Calculations on an O atom (bonded to 3 In and 1 Ga; 2.60 Å from the defect) at an O vacancy holding one H (charge -1; as H on metal; the missing O was bonded to 2 In and 1 Ga; nearest metals In at 1.9 Å, Ga at 2.1 Å, In at 2.3 Å, Zn at 2.7 Å and Zn at 3.2 Å) in amorphous InGaZnO_x (In/Ga/Zn molar ratio 2/1/1) with DFT (r2SCAN) (remark: not checked against measurements; a learned potential made the glass; it may ionize in a larger cell; metals trap two of the electrons, and in HSE06 such forms are almost never as stable as charge +1; without the cell's charged background, about 0.2 eV higher per unit of positive charge; with the core hole its sign may differ) yield an O 1s BE shift (initial state only) vs. mean O BE of the defect-free film of -0.26 eV and an initial-state O 1s core-level binding energy shift relative to the same atom in the defect-free structure of 0.03 eV.
Calculations on a Zn atom (bonded to 4 O and 1 H; to 4 O without the defect; 1.89 Å from the defect) at interstitial H (charge -1; as H on metal; nearest metals Zn at 1.7 Å, Zn at 1.9 Å, Ga at 2.4 Å, Ga at 3.2 Å and Zn at 3.3 Å) in amorphous Ga-Zn oxide (Ga:Zn = 1:1) with LAK on r2SCAN geometries (remark: such values missed their lab check; a learned potential made the glass; usually not the lowest form at this charge) yield a ⁶⁷Zn quadrupole coupling constant (C_Q) of -16.3 MHz.
With ωB97X-D3(BJ), we obtain for gaseous SnH2⁺ (doublet, in loosely held pieces, cation of: tin dihydride) a Sn-H distance (min.) of 2.468 Å and a bond angle ∠(H–Sn–H) of 18 °.
Calculations on an ordered monolayer of the sulfonic acid C18H38O3S (R-SO3H → RSO3* + ½ H2, R = octadecyl) on bare Co(0001) (4.76 molecules per nm², 1 per cell) with optB88-vdW on rev-vdW-DF2 geometries (remark: this kind of calculation missed its lab check; such changes were mostly too negative; noisy by about 0.05 eV) yield a work-function modification Δϕ due to the coating of -1.98 eV.
Calculations on sphalerite-structure AlN:B (25 at.% of cations) (stress-free, one quasi-random Al36B12N48 cell) with HSE06 on r2SCAN+rVV10 geometries (remark: not checked against measurements) yield a ΔE relative to wurtzite of 20.2 meV per formula unit.
Calculations on a Ga2Se3 monolayer (α-In2Se3 prototype) (at +4% biaxial strain, in a form that is polar, but stacked as AbBaC, on the polar form's lattice) with DFT (PBEsol) (remark: not checked against measurements) yield an energy relative to the polar phase of 3.77 meV per 5-atom cell.
Calculations on the band of the bend of CH bonded to two C and Ru (mixed with the C-C stretch of CH bonded to two C and Ru; umbrella of CH3 bonded to C; the highest in wavenumber of 5 such; 2 modes per cell) at the reacting site after the step O-H* + Ru(EtCp)(dmpd) → O-Ru(EtCp)* + Hdmpd (dmpd = 2,4-dimethylpentadienyl) on SiO2(101) (α-cristobalite, 4.9 single silanols/nm²) (1.6 nm² cell) with r2SCAN+rVV10 (remark: such values missed their lab check in r2SCAN+rVV10; the product may have lower forms) yield an ω_harm (intensity-weighted mean) of 1400 1/cm.
Calculations on an interstitial O2 molecule in amorphous In-Ga-Zn oxide (In:Ga:Zn = 2:3:1) (at a site beside a void where it rests at charge 0 as a triplet O2 molecule, with O bonded to no metal, and O bonded to no metal, Fermi level at the conduction band minimum, against O2 gas) with DD-PBE0 (remark: a learned potential made the glass; not checked against measurements, and a related check on crystals missed; without dispersion; one site in one model) yield a formation energy in charge state 0 of 1.29 eV, a formation energy in charge state -1 of 0.25 eV and a formation energy in charge state -2 of -0.84 eV.